{"formula": "ferroelectric orthorhombic HfO₂", "case": "Zr at the Hf position (Zr_Hf), charge -1, spin 1/2, about C1 symmetry, nucleus: O with 3 Hf at 2.03 to 2.16 Å, 3.54 Å from the atom with the most spin", "xc": "HSE06 hybrid DFT", "remark": "the electron may be partly the host's own", "oxygen-17 hyperfine interaction tensor eigenvalue closest to zero [MHz]": -17.9, "¹⁷O HFC principal value A_ii (second largest in magnitude) [MHz]": -18.0, "oxygen-17 hyperfine interaction tensor eigenvalue farthest from zero [MHz]": -29.3, "core-polarization contribution to the ¹⁷O isotropic hyperfine coupling constant [MHz]": 2.61}
{"formula": "alpha-Al₂O₃", "sg": "R3̄c", "case": "Cr at the Al position (Cr_Al), charge +2, spin 1/2, about C1 symmetry, nucleus: O with 3 Al at 1.88 to 2.02 Å and 1 Cr at 1.96 Å, 1.96 Å from the atom with the most spin", "xc": "HSE06 hybrid DFT", "oxygen-17 hyperfine interaction tensor eigenvalue closest to zero [MHz]": 0.11, "¹⁷O HFC principal value A_ii (second largest in magnitude) [MHz]": 7.31, "oxygen-17 hyperfine interaction tensor eigenvalue farthest from zero [MHz]": -9.56, "core-polarization contribution to the ¹⁷O isotropic hyperfine coupling constant [MHz]": -0.40}